Calculations on SrSn6N8 in Imm2, no. 44 with DFT (PBE) yield an electron effective mass of 0.47 m₀.

Calculations on BaFe2HfO6 in R3, no. 146 (+2% equibiaxial strain in (10-10)) with DFT (PBE) (remark: doubtful) yield a mh* (harmonic average over directions) of 1.540 m₀.

With DFT (PBEsol), we obtain for corundum-type Mg4Ta2O9 in P-3c1, no. 165 ((11-20) plane strained biaxially by +2.4%, remaining dimensions unchanged) a strain-induced change in total energy of 12.62 meV/atom and an average in-plane stress (tensile positive) of 7.832 GPa.

Calculations on LiAlPI in P6_3mc, no. 186 (-1% equibiaxial strain in (0001)) with DFT (PBEsol) (remark: doubtful) yield a mean density of states in a window of roughly ±0.2 eV centred on EF of 0.156 states/eV per atom.

Calculations on Li2SnWTe6 in R3 with DFT (PBE) yield a mean atomic volume of 31.4 Å3/atom.

Calculations on hcp copper in P6_3/mmc, no. 194 (-1% equibiaxial strain in (0001)) with DFT (PBEsol) yield a length of lattice vector a of 2.489 Å, a unit-cell parameter c of 4.178 Å, a crystallographic density Dx of 9.417 g/cm3, a mean NN distance of 2.489 Å, a d_min(Cu–first shell) of 2.489 Å and a longest Cu bond length in the first coordination shell of 2.535 Å. Measurements on unstrained Cu (Fm-3m) find a density of 8.933 g/cm³ (polycrystal, drawn wire).

Calculations on BaSrLaRuO6 in R3, no. 146 ((0001) plane strained biaxially by -4.5%, remaining dimensions unchanged) with DFT (PBE) yield a maximum spin magnetic moment on a single atom of 1.490 μ_B, a strain-induced change in total energy of 64.22 meV/atom and an average in-plane stress (tensile positive) of -15.88 GPa.

Calculations on In3Ga2Sb5 in R3m (-1% biaxial strain in the (0001) plane) with DFT-LDA yield a mean atomic volume of 30.9 Å3/atom.